DFT results

- Bi(SO3)F (P21/m): r²SCAN+rVV10 splitting between the lowest and next conduction bands at the conduction band minimum 0.39 eV, smallest energy separation to the next band among states near the valence band maximum 0.00 eV, hole effective mass in the lightest direction 1.30 m₀, hole effective mass in the heaviest direction 9.46 m₀, absolute VBM offset between spin channels 0.00 eV, splitting between the top two valence bands at the VBM 0.34 eV
- lead hafnium nitride Pb4Hf9N6 (R-3m, rhombohedral), (0001) facet: r2SCAN specific surface energy 0.09 J m⁻²
- Er2Au intermetallic (Pnma, orthorhombic): a learned potential, on slabs that it relaxed and DFT didn't area-weighted surface energy of the Wulff shape (MLIP-relaxed slabs, no DFT relaxation) 1.38 J m⁻², Wulff area fraction of the main facet family from slabs relaxed with a machine-learning potential but not with DFT 23 %, equilibrium crystal shape (ECS) flatness (slabs relaxed by ML potential, not DFT) 1.01, elongation of the Wulff construction from slabs optimized with a machine learning interatomic potential but not with DFT 1.01, Wulff shape sphericity (MLIP-relaxed slabs, no DFT relaxation) 0.97
- HfZr4N4 (I4/m), (001) surface: r2SCAN WF 2.73 eV
- In4Ga2O9 (Cmcm), (010) surface: r2SCAN specific surface energy 1.19 J m⁻²
- VSbO5 (P-1, triclinic), neutral oxygen monovacancy, oxygen-rich environment: r2SCAN ΔE_f 2.69 eV
- cesium praseodymium magnesium telluride CsPrMgTe3 (Cmcm, orthorhombic): r²SCAN+rVV10 splitting between the lowest and next conduction bands at the conduction band minimum 0.39 eV, smallest energy separation to the next band among states near the valence band maximum 0.00 eV, hole effective mass in the lightest direction 0.24 m₀, hole effective mass in the heaviest direction 4.11 m₀, absolute VBM offset between spin channels 0.00 eV, splitting between the top two valence bands at the VBM 0.10 eV
- Sr18Co12O35 (P1): r²SCAN+U volume per atom 13.9 Å3/atom